Simulation summary

compound, symmetry, system, theory, E_vac − EF [eV]
Ba7Bi3O2, I4/mmm, "(101) surface, ending in Ba over Bi", r2SCAN+rVV10, 1.99
Ag₃AsSe₄ (110), "I4̄2m, No. 121", AgAsSe₂ termination above Se, r2SCAN+rVV10, 5.81
Ti₄TaC₅ (001), "I4/m, No. 87", Ti₄TaC₅ termination above Ti₄TaC₅, DFT-r2SCAN, 4.08
HoPdGa (100), "Pnma, No. 62", Ga termination above Pd, DFT-r2SCAN, 4.38
SrCaCuSi3, Fmmm, "(001) surface, ending in CuSi over 2 Si", DFT-r2SCAN, 5.13
YScZnGa (100), "F4̄3m, No. 216", YSc termination above ZnGa, DFT-r2SCAN, 3.28
Ba₁₂Ga₃O₄ (100), "Im3̄, No. 204", Ga (out of Ba₄Ga₃) termination above 2 Ba, r2SCAN+rVV10, 2.96
rhodium triarsenide (110), "Im3̄, No. 204", As termination above 2 As, DFT-r2SCAN, 4.93
GdCuGe (101̄0), "P6₃/mmc, No. 194", half a layer of Gd termination above CuGe, DFT-r2SCAN, 2.67
V9O17, P-1, "(001) surface, ending in O over V2O, O and O", DFT-r2SCAN, 4.41
anti-Th3P4-type Y₄Sb₃ (100), -, half a layer of Y termination above Sb, r2SCAN+rVV10, 3.12
Hf6Rh7Al16, Fm-3m, "(110) surface, ending in Hf2Rh3Al8 over 2 Al", DFT-r2SCAN, 4.54
Fe3Al13, R3c, "(11-20) surface, ending in half a plane of Al over 2 Al", DFT-r2SCAN, 4.18
AgCoTe4, C2/m, "(001) surface, ending in half a plane of Ag over Te", r2SCAN+rVV10, 4.21
LaMnNiGe₂ (103), "I4̄m2, No. 119", Mn termination above Ge, DFT-r2SCAN, 3.56
ZrNbO₄ (100), "I4₁md, No. 109", O termination above ZrNbO₂, DFT-r2SCAN, 3.91